Crystal, Space group, Case, Theory, γ_surf [J m⁻²]
hexagonal Pr5Sn3 (0001) surface, P63/mcm, alternate slab termination, r²SCAN, 0.86
orthorhombic HfMoSi (210) surface, Pnma, -, r²SCAN, 2.30
orthorhombic Mn3Fe (100) surface, Immm, -, r²SCAN, 1.81
tetragonal Ti10OsSb5 (310) surface, I422, -, r²SCAN, 1.52
rhombohedral Ni3Ir2 (01-15) surface, R-3m, -, r²SCAN, 2.18
cubic Ba6ZrS8 (100) surface, Fm-3m, -, r²SCAN, 0.35
Mg9Si5, P63/m, (11-23) surface, r²SCAN, 0.87
tetragonal LaMnRhSi2 (001) surface, I-4m2, -, r²SCAN, 1.62